DFT results

With DFT (r2SCAN), we obtain for a (21-30)-oriented surface of hexagonal Zr7Pt3 (P63mc, No. 186) a surface energy of 1.75 J/m².
Calculations on a (131)-oriented surface of monoclinic Sr5CaO6 (C2/m, No. 12) with DFT (r2SCAN) yield a surface energy of 0.63 J/m².
Calculations on the (101) surface of TmPtGa5 (P4/mmm) with DFT (r2SCAN) yield a surface energy of 1.02 J/m².
Calculations on a (211)-oriented surface of C15 HfW2 with DFT (r2SCAN) yield a surface energy of 3.36 J/m².
Calculations on the (20-21) surface of KPt5 (P6/mmm) with DFT (r2SCAN) yield a surface energy of 1.30 J/m².
With DFT (r2SCAN), we obtain for a (01-12)-oriented surface of rhombohedral NiMo17N36 (R3m, No. 160) a surface energy of 2.47 J/m².
With DFT (r2SCAN), we obtain for a (001)-oriented surface of orthorhombic GdMg2Co (Cmcm, No. 63) a surface energy of 0.93 J/m².
Calculations on the (101) surface of Be2SnGeP4 (I-4) with r²SCAN+rVV10 yield a surface energy of 1.20 J/m².